Computed values

formula & case & method & remark & Zr 3d5/2 core-level binding energy (CLBE, from the surface's pre-adsorption vacuum level, aligned to one measured peak) [eV] \\
\hline
hydroxylated m-ZrO2(-111) slab with 4.5 bridge-bonded OH per nm² of surface & surface Zr atom (bonded to 6 O, and to O of the adsorbate; 1.7 Å below the adsorbate-free surface's top heavy atom) beside intact adsorbed EtOH, surface concentration Γ = 0.75 nm⁻² & r²SCAN ΔSCF on r²SCAN+rVV10 geometries & its lab check passed, but had no case like this; its calibration, in a metal, may not carry over; a bond of the surface opens; less sure for a transition metal in a compound & 186.15 \\